DFT results

RPBE//r²SCAN+rVV10 run on low-cristobalite SiO2(101) with 4.9 single silanol groups per square nanometre, reaction O-H* + Si(nPr)(OMe)3 → O-Si(OMe)3* + C3H8 (first ligand exchange), surface supercell of 1.63 nm² (remark: r2SCAN+rVV10 missed its lab check on barriers; a higher saddle may lie on the way) finished: activation barrier (from the adsorbed state) = 2.06 eV, transition-state energy (relative to the separated reactants) = 2.06 eV, reverse barrier (from the adsorbed products) = 2.89 eV
HSE06-D3(BJ)//r²SCAN+rVV10 run on Si(100)-(2×1), with one OH and one H on each dimer, and every OH on the same side of the row, reaction OH* + aniline → NHPh* + H2O, 1.18 nm² cell (remark: r2SCAN+rVV10 missed its lab check on barriers) finished: activation barrier (from the adsorbed state) = 1.60 eV, transition-state energy (relative to the separated reactants) = 0.76 eV